Simulation summary

At the r2SCAN ΔSCF on r2SCAN+rVV10 geometries level, a surface Al atom (bonded to 6 Ru and 4 Al, and to C of the adsorbate; level with the adsorbate-free surface's top heavy atom) beside intact adsorbed CH3 on clean RuAl(110) (surface coverage 1.00 nm⁻²) (remark: its lab check passed, but had no case like this; its calibration, in a metal, may not carry over) shows a BE(Al 2p3/2) relative to the Fermi edge with single-line experimental calibration of 72.13 eV.
According to r2SCAN+rVV10, a C atom (in C8H13Pt; bonded to 3 H and C) of the adsorbed product of the step Pt(MeCp)Me3 → Pt(MeCp)Me2* + Me* on pristine Ir(111) (surface coverage 0.98 nm⁻²) (remark: the product may have lower forms) has a d$_{min}$(C–H) of 1.09 Å, a maximum C–H bond length of 1.11 Å, a d_C-C of 1.47 Å and a Δz above the uppermost heavy atom of the adsorbate-free surface of 3.3 Å.
According to LAK + Boltzmann transport, bcc W(110) with an ordered adlayer of one O atom per primitive surface cell (primitive surface cell) (remark: the same calculation in r2SCAN missed its lab check; the layer's order was imposed; the layer has no moiré or disorder to scatter from) has a 1 - p (0 for a specular surface) of 0.059, an excess resistivity × film thickness per surface, thick-film limit, mean over current directions of 0.95 μΩ cm nm, a resistivity increase due to surface scattering times film thickness, per surface, for thick films carrying current along [001] of 1.19 μΩ cm nm and a resistivity increase due to surface scattering times film thickness, per surface, for thick films carrying current along [1-10] of 0.72 μΩ cm nm.
At the HISS level, interstitial oxygen in amorphous indium gallium zinc oxide (In:Ga:Zn = 3:1:2) (peroxo site, q = 0 geometry: d(O–Ga) = 1.86 Å, d(O–In) = 2.27 Å, d(O′–Zn) = 2.02 Å, d(O′–In) = 2.32 Å) (remark: a learned potential made the glass; not checked against measurements, and a related check on crystals missed; one site in one model) shows a (0/-2) thermodynamic transition level below the conduction band edge of 0.85 eV and a (0/-2) thermodynamic transition level above the valence band edge of 2.37 eV.